First-principles data

[PBE] MgZnSiGeO6 in R3: mixing energy relative to MgZnGe₂O₆ and MgZnSi₂O₆ in the R3 structure = 6.238 meV per atom